Calculated properties

When the reaction Si(nPr)(OMe)3 → C6H15O3Si* + H* (by C-H scission; Si(nPr)(OMe)3 = trimethoxy(propyl)silane) on bare W(110) (1.13 nm² cell, gas at 10 Pa) is calculated with transition-state theory on rev-vdW-DF2//r2SCAN+rVV10 (remark: this method missed its lab check on sticking probabilities; other bonds change too; the adsorbed molecule has a nearly broken bond; with estimated vibrations), the log10 of the net rate per site in s⁻¹, ignoring competing reactions (150 °C) is 4.3, the log10 of the net rate per site in s⁻¹, ignoring competing reactions (250 °C) is 4.3, the log10 of the net rate per site in s⁻¹, ignoring competing reactions (350 °C) is 4.2 and the log10 of the net rate per site in s⁻¹, ignoring competing reactions (450 °C) is 4.2.
We ran ωB97M-V/C-PCM//B3LYP-D4 on the aqueous cleavage of the Al-F bond of [AlF(H2O)4-F]⁺ by F⁻ (3 further explicit waters, etchant at 1 mol/L, a path on which the metal first binds the new group) (remark: this method missed its lab check; ωB97M-V's barriers on metals are below measured ones) and found that its Gibbs energy barrier at 25 °C (largest rise from the reactants or any minimum reached first) is 70.9 kJ/mol and its log10 of the Eyring rate per bond in s⁻¹ (25 °C, 1 mol/L of etchant) is 0.4.
We ran r2SCAN+rVV10 on a parallel bilayer of BN with its upper layer shifted 1/6 of the cell's long diagonal from Ab Ab stacking (under a vertical pressure of 8 GPa, sites lettered from the bottom, anions in capitals, Ab Bc is at 1/3) (remark: not checked against measurements) and found that its energy (enthalpy) relative to Ab Bc stacking is 49.38 meV per unit cell, its interlayer spacing between the facing atomic planes is 3.035 Å and its electrostatic potential step (vacuum above minus below) is 78.7 mV.
We ran LAK on r2SCAN geometries on an O atom (bonded to 2 Ga and 1 Zn at 1.80 to 1.99 Å) in amorphous InGaZnO4 of low density (4.75 g/cm³) (defect-free, quenched sample 4) (remark: such values missed their lab check; a learned potential made the glass) and found that its quadrupole coupling C_Q of ¹⁷O is 5.52 MHz.
When the reaction Si-O + H2O → Si-OH + H-O of one molecule with one Si-O bond in glassy Al₂SiO₅ (pristine network before the molecule arrives, at one representative 1.61 Å bond from the attacked Si in its SiO4 unit to the leaving O, which bridges 2 Si at 144°) is calculated with r2SCAN+rVV10 (remark: a learned potential made the glass), the Bader charge of the attacked Si is 3.25 e and the Bader charge of the leaving O is -1.64 e.
When surface-bound SiH₃N(CH₃)₂ on silicon-terminated Mo₅Si₃(110) is calculated with r2SCAN+rVV10//rev-vdW-DF2 (remark: the same calculation in rev-vdW-DF2 missed its lab check on binding energies; some starts fell apart, so it may be short-lived), the harmonic free energy of adsorption at 10 Pa (200 °C) is -0.34 eV, the harmonic free energy of adsorption at 10 Pa (300 °C) is -0.07 eV and the harmonic free energy of adsorption at 10 Pa (400 °C) is 0.20 eV.
When β-Ga₂O₃ (C2/m) with substitutional Ce_Ga at a concentration of 1.6×10²¹ cm⁻³ (4.17% of Ga sites) (periodic neutral impurity centers of C1h symmetry, 6 O in the first coordination shell, pristine r2SCAN lattice vectors, non-SOC calculation) is calculated with TASK on r2SCAN geometries (remark: not checked against measurements; dopant states pin the Fermi level, so the carrier count is an estimate), the Fermi level above the conduction band edge (undoped host with as many electrons in rigid bands) is 0.337 eV and the density of states at the Fermi level (undoped host with as many electrons in rigid bands) is 7.6e+20 per eV per cm³.
When Gaᵢ diffusion in cassiterite (tin(IV) oxide) (path: the lowest for long-range travel along one line, charge +3) is calculated with DFT-PBEsol (remark: not checked against measurements), the lowest principal value of the saddle's elastic dipole less the ground state's orientation average (positive if it expands the crystal) is 2.2 eV, the middle principal value of the saddle's elastic dipole less the ground state's orientation average (positive if it expands the crystal) is 2.2 eV and the highest principal value of the saddle's elastic dipole less the ground state's orientation average (positive if it expands the crystal) is 3.9 eV.